## CdZr(BO3)2 [R-3]
r²SCAN, averaged at 300 K results
direction-averaged hole mass: 1.32 m₀

## TlSbSe2 [C2/c]
r²SCAN, averaged at 300 K results
direction-averaged hole mass: 0.62 m₀